Calculated properties

Formula; Symmetry; Case; Method; Total spin magnetic moment of the cell [Bohr magnetons]
orthorhombic K3HWOS4; No. 31; phosphorus substitutional on sulfur (P(S)) (site 2 of 3), 1 in 16; PBEsol; 1